Calculated properties

formula  symmetry  functional  net magnetization [Bohr magnetons per atom]
Ni-Rh-Pt compound NiRh2Pt6  C2/m  r²SCAN  0.51
rubidium mercury neptunium bromide (Rb2HgNpBr6)  R-3  r²SCAN+rVV10  0.00
Mn-Cu-Al compound MnCu3Al4  P4/mmm  r²SCAN  0.00
sodium magnesium plutonium chloride (NaMgPuCl6)  P-31c  r²SCAN+U  0.56
chromium tetraphosphide  C2/m  r²SCAN  0.00
FeNb3Se8S2  Pm  r²SCAN+rVV10  0.00
vanadium tungsten iodide (V2WI12)  C2/m  r²SCAN+U+rVV10  0.27
Tl2Ce2NpS6  C2/m  r²SCAN+rVV10  0.45
CeHICl  P63mc  r²SCAN+rVV10  0.25
sodium uranium neptunium sulfide (Na2UNp2S6)  C2/m  r²SCAN+rVV10  0.91
rubidium silver chromium chloride (Rb2AgCrCl6)  Fm-3m  r²SCAN+U+rVV10  0.00
AmHf(BO3)2  R-3c  r²SCAN  0.70
Mn2Fe  I4/mmm  r²SCAN  0.00
lithium manganese bromide (Li5MnBr8)  Cmmm  r²SCAN+U  0.00
barium gold fluoride (BaAuF6)  P-1  r²SCAN  0.00
Ti4Mn2In5  P2/m  r²SCAN  0.00
zinc scandium nitride (ZnSc4N3)  P63/mmc  r²SCAN  0.04
Fe2ScSnO6  P1  r²SCAN+U  0.10
thallium cerium chromium selenide (Tl3Ce2CrSe6)  C2/m  r²SCAN+rVV10  0.42
silver plutonium bromide (Ag3PuBr7)  Cm  r²SCAN+rVV10  0.00
Sc-Ni-In compound Sc11Ni4In9  Cmmm  r²SCAN  0.03
calcium iron rhodium oxide (Ca2FeRhO6)  P-1  r²SCAN+U  0.20
Ce3Si2S8I  C2/c  r²SCAN  0.14
Ti-Ga compound Ti5Ga3  P63/mcm  r²SCAN  0.22
potassium uranium oxide (K5UO5)  C2/m  r²SCAN+U  0.00
Cu3O4  P21/c  r²SCAN  0.11
NpO2(NO3)2·3H2O  P-1  r²SCAN+rVV10  0.05
barium strontium niobium oxide (Ba5Sr2Nb3O15)  I4  r²SCAN  0.04
strontium calcium rhodium oxide (SrCa2Rh3O8)  R3m  r²SCAN  0.00
Zn2MnTa2O8  C2/c  r²SCAN+U  0.00
thallium indium plutonium telluride (Tl3InPu2Te6)  C2/m  r²SCAN+rVV10  0.00
silver manganese telluride (Ag5MnTe6)  C2/m  r²SCAN+rVV10  0.31